bare Al(111), surface Al atom (bonded to 6 Al, and to F of the adsorbate; 0.4 Å above the adsorbate-free surface's top heavy atom; one of 2 alike) beside reacted F2 (split into 2 × F (on Al)), coverage 0.91 per nm² by PBEsol ΔSCF on r²SCAN+rVV10 geometries (remark: its lab check passed, but had no case like this; other products may be lower) -> Al 2p3/2 core-level binding energy (CLBE, Fermi-level reference, aligned to one measured peak) 72.91 eV, Al 2p3/2 chemical shift referenced to the substrate's own Al 2p3/2 line 0.27 eV
pristine (0001) facet of α-phase Al₂O₃, surface Al atom (bonded to 3 O, and to Cl of the adsorbate; 0.4 Å above the adsorbate-free surface's top heavy atom; one of 3 alike) beside intact adsorbed GaCl3, surface concentration Γ = 0.73 nm⁻² by PBEsol ΔSCF on r²SCAN+rVV10 geometries (remark: its lab check passed, but had no case like this; its calibration, in a metal, may not carry over) -> binding energy E_b of the aluminum 2p3/2 level with respect to the vacuum level of the surface without adsorbates (calibrated to one measured line) 78.95 eV
partially F-terminated AlN(0001) (three F to every four top Al atoms), surface Al atom (bonded to 3 N and F; 1.8 Å below the adsorbate-free surface's top heavy atom) beside intact adsorbed HF, surface concentration Γ = 1.00 nm⁻² by r²SCAN ΔSCF on r²SCAN+rVV10 geometries (remark: its lab check passed, but had no case like this; the slab has an unscreened polarization field; partly dissociated, with a bond stretched by over 18%; the slab's own field lowers the top's lines by roughly 0.55 eV against the substrate's; its calibration, in a metal, may not carry over; a bond of the surface opens) -> binding energy E_b of the aluminum 2p3/2 level with respect to the vacuum level of the surface without adsorbates (calibrated to one measured line) 81.02 eV